At the HISS level, BaNaP3O9 (#19) (geometry: r2SCAN) shows a computed least direct gap of 8.54 eV. At the B3LYP level, GaBr3 (#14) (remark: it relaxed far from the starting structure) shows a computed least direct gap of 5.26 eV. According to HISS, Cs3Sb2Br9 (P-3m1) (on the r2SCAN+rVV10 structure) has a computed least direct gap of 2.60 eV. When Cs3Sb2Br9 (P-3m1) is measured, the optical gap is 2.3 eV (trigonal). At the RPBE level, Ta2CaO6 (#62) shows a computed least direct gap of 3.53 eV.